Q: What does r²SCAN give for an Ag-on-Pd substitution (site 2 of 2) in yttrium palladium phosphide (YPd₄P₂) (space group C2/m, No. 12) (site fraction 1/16)?
A: The unit-cell edge length a is 4.116 Å, the lattice parameter b is 13.25 Å, the cell length c is 4.127 Å, the avg. dopant–NN distance (2 neighbors) is 2.536 Å and the relative change in volume per atom is 0.682 %.

Q: What does r²SCAN give for intermetallic MoFeGa (space group P6̄2m, No. 189)?
A: The unit-cell edge length a is 6.996 Å and the cell length c is 2.774 Å.